Simulation summary

Task: estimate the ωB97M-V//r²SCAN+rVV10 with a CCSD(T) cluster correction result for the reaction N-H* + SiMe3Cl → N-SiMe2Cl* + CH4 (first ligand exchange) on (0001) surface of β-Si3N4 covered by 6.0 NH2 and 6.0 NH per nm² (in-plane supercell area 1.50 nm²) (remark: r2SCAN+rVV10 missed its lab check on barriers; a higher saddle may lie on the way).
Answer: activation barrier (from the adsorbed state) 2.39 eV, transition-state energy (relative to the separated reactants) 1.92 eV, reverse barrier (from the adsorbed products) 3.21 eV and overall barrier (largest rise from any state to a later one, desorption included) 2.39 eV

Task: estimate the r²SCAN+rVV10 result for the reaction O-Hf(NEt2)3* → O-Hf(NHEt)(NEt2)2* + CH2=CH2 (alkene elimination; following O-H* + Hf(NEt2)4 → O-Hf(NEt2)3* + HNEt2; the grafted Hf is bonded to one O and one OH of the surface) on SiO2(101) surface (α-cristobalite) bearing 4.9 OH/nm² as single silanols (in-plane supercell area 1.63 nm²) (remark: not checked against measurements).
Answer: activation barrier (from an intermediate) 2.61 eV and reverse barrier (from an intermediate) 1.39 eV

Task: estimate the HSE06-D3(BJ)//r²SCAN+rVV10 with a ωB97M-V cluster correction result for the reaction Cl* + H* → HCl(g) (recombinative desorption) at the two atoms of one dimer (Ge-Cl and Ge-H) on otherwise H-covered Si(001)-2×1, with its top two layers of Ge (in-plane supercell area 2.36 nm²) (remark: r2SCAN+rVV10 missed its lab check on barriers).
Answer: activation barrier 2.01 eV, reverse barrier (from the adsorbed products) 0.17 eV and overall barrier (largest rise from any state to a later one, desorption included) 2.16 eV

Task: estimate the HSE06-D3(BJ)//r²SCAN+rVV10 result for the reaction SiH2CH3* + H* → SiH2* + CH4(g) (elimination from an adsorbed fragment; the group's CH3 leaves with the other site's H) at two neighbouring atoms of a step's edge (Si-SiH2CH3 and Si-H) on otherwise H-passivated Si(001)-2×1 surface with non-rebonded SB steps (in-plane supercell area 4.73 nm²) (remark: not checked against measurements).
Answer: activation barrier 2.85 eV

Q: What does HSE06-D3(BJ)//r²SCAN+rVV10 with a ωB97M-V cluster correction give for the reaction H* + H* → H2(g) (recombinative desorption) at the two atoms of one dimer (Ge-H and Ge-H) on otherwise Cl-covered Ge(001) with a (2×1) reconstruction (in-plane supercell area 2.56 nm²) (remark: r2SCAN+rVV10 missed its lab check on barriers)?
A: The activation barrier is 2.56 eV and the reverse barrier (from the adsorbed products) is 1.24 eV.

Q: What does HSE06-D3(BJ)//r²SCAN+rVV10 give for the ligand transfer F* + AlCl3 → Cl* + AlFCl2, which hands Cl to a top Al atom (originally bonded to 3 O and 3 F) on fluorinated (0001)-oriented alpha-phase Al2O3, fluorine areal density 15.3×10¹⁴ cm⁻² (1.37 nm² slab cell) (remark: r2SCAN+rVV10 missed its lab check on barriers; a surface atom is also pulled from its site)?
A: The activation barrier (from the adsorbed state) is 1.66 eV, the transition-state energy (relative to the separated reactants) is 1.13 eV and the reverse barrier (from the adsorbed products) is 0.36 eV.

Task: estimate the optB88-vdW//r²SCAN+rVV10 result for the reaction C11H19O2* + H* → Hthd at a full inhibitor layer of 2,2,6,6-tetramethyl-3,5-heptanedione (enol) (bound by Hthd + OH* → C11H19O2* + H2O; 1.7 per nm²) on a-HfO2 with an OH site density of 6.7 sites/nm² (in-plane cell area 1.19 nm²) (remark: r2SCAN+rVV10 missed its lab check on layers' densities and losses; one patch of a glass that a learned potential made).
Answer: activation barrier 1.20 eV, reaction energy (to the adsorbed products) 0.95 eV, reaction energy (to the separated products) 2.26 eV and desorption energy of the gaseous product 1.31 eV

Q: What does r²SCAN+rVV10 give for the etch step SF6(g) → 3 F (each on 1 W) + SF3 (near the surface, with no covalent bond to it), where the SF3 is held as a cation (SF6 breaking its S-F bond) on clean W(110) surface (1.13 nm² slab cell) (remark: not checked against measurements)?
A: The activation barrier (from the adsorbed state) is 0.15 eV, the transition-state energy (relative to the separated reactants) is -0.12 eV, the reverse barrier is 4.16 eV and the overall barrier (largest rise from any state to a later one) is 0.15 eV.

Task: estimate the RPBE//r²SCAN+rVV10 result for the reaction SiH4(g) → SiH3* + H* (dissociative adsorption; SiH3 goes to the Ge atom and H to the Ga atom) at the two atoms of one dimer (bare Ge and bare Ga) on clean Ge(001)-2×1 (2.56 nm² cell) (remark: r2SCAN+rVV10 missed its lab check on barriers).
Answer: activation barrier (from the adsorbed state) 0.77 eV, transition-state energy (relative to the separated reactants) 0.89 eV, reverse barrier 1.25 eV and overall barrier (largest rise from any state to a later one) 0.89 eV